Simulation summary

YPdZnGa2 in I-4m2 by BLYP → electronic density of states near the Fermi level (within about 0.2 eV) 0.537 states/eV per atom